Calculated properties

Calculations on the reaction N2H4(g) → N2H3* + H* (dissociative adsorption; N2H3 goes to the Al rest atom and H to the Al adatom) at an adatom and the nearest rest atom (bare Al and bare Al) on clean AlN(0001)-(2×2) with Al adatoms (surface cell area 1.00 nm²) with RPBE//r2SCAN+rVV10 (remark: not checked against measurements) yield an adsorption energy before reaction (negative if bound) of -1.23 eV and an energy of the product relative to the separated reactants of -1.64 eV.

Calculations on the reaction SiH2Cl2(g) + H* → SiHCl2* + H2(g) (exchange with a surface group; the two bonds swap partners) at a surface Ge atom on hydrogen-passivated germanium (111) surface (surface cell area 1.25 nm²) with ωB97M-V//r2SCAN+rVV10 (remark: not checked against measurements) yield an adsorption energy before reaction (negative if bound) of -0.28 eV, a reaction energy after desorption of the gaseous product, relative to the separated reactants of -0.38 eV, a pre-desorption reaction energy, from separated reactants to adsorbed products of -0.42 eV and an energy needed to release the adsorbed product into the gas phase of 0.04 eV.

Calculations on the etch step (*O)2SiF2 + COF2(g) → (*O)SiF3 + *OCOF (COF2 breaking the Si-O back bond) on non-crystalline SiO2 bearing 4.1 fluorine atoms per nm² (cleavage of the 1.61 Å bond of the Si initially coordinated by F at 1.56 and 1.58 Å and O at 1.60 and 1.61 Å, cell area 1.45 nm²) with HSE06-D3(BJ)//r2SCAN+rVV10 (remark: not checked against measurements; one patch of a glass that a learned potential made; one site of one small amorphous model; the surface is metastable, as it has a lower form) yield a reactant adsorption energy (negative if bound) of -0.31 eV, an E(product) − E(separated reactants) of -0.08 eV and a relative energy of the product at the best site found (separated reactants as zero) of -0.37 eV.

With RPBE//r2SCAN+rVV10, we obtain for the reaction B2H6(g) → BH3* + BH3(g) (dissociative adsorption; one BH3 stays on the C atom) at the two atoms of one dimer (bare Si and bare C) on H-terminated Si(001)-(2×1) except at the reaction site (surface cell area 2.36 nm²) (remark: not checked against measurements) an adsorption energy before reaction (negative if bound) of 0.12 eV.

Calculations on the reaction PH3(g) → PH2* + H* (dissociative adsorption) at the two atoms of one dimer (bare Ge and bare Ge) on H-terminated Si(001)-(2×1) except at the reaction site (surface cell area 2.36 nm²) with ωB97M-V//r2SCAN+rVV10 (remark: not checked against measurements) yield an adsorption energy before reaction (negative if bound) of -0.98 eV and an energy of the product relative to the separated reactants of -1.93 eV.

Calculations on the reaction AsH3(g) → AsH2* + H* (dissociative adsorption) at the two atoms of one dimer (bare Si and bare Si) on Cl-terminated Si(001)-(2×1) except at the reaction site (surface cell area 2.36 nm²) with HSE06-D3(BJ)//r2SCAN+rVV10 (remark: not checked against measurements) yield an adsorption energy before reaction (negative if bound) of -1.39 eV and an energy of the product relative to the separated reactants of -2.76 eV.

With RPBE//r2SCAN+rVV10, we obtain for the etch step NF3(g) → F (on 1 Al) + 2 F (each on 2 Al) + N (on 2 Al and 2 Ni) (NF3 breaking its N-F bond) on bare NiAl(110) surface (surface unit cell of 0.92 nm²) (remark: not checked against measurements) an adsorption energy before reaction (negative if bound) of 0.10 eV and an E(product) − E(separated reactants) of -8.39 eV.

With RPBE//r2SCAN+rVV10, we obtain for the etch step HBr(g) → Br (on 3 W) + H (on 1 O) (HBr splitting its H-Br bond, starting over W and O) on W(110), with half a layer of O in threefold hollows (2×1) (1.13 nm² cell) (remark: not checked against measurements) an adsorption energy before reaction (negative if bound) of 0.15 eV and an E(product) − E(separated reactants) of -0.44 eV.